formula  symmetry  functional  density [g/cm³]  mean distance to the nearest neighbour [Å]  lattice constant a [Å]  lattice constant b [Å]  lattice constant c [Å]  β of the conventional cell [°]
thallium potassium indium chloride (TlK2InCl4)  P2/m, No. 10  hybrid DFT (HSE06)  3.374  3.192  7.851  4.533  7.901  109.3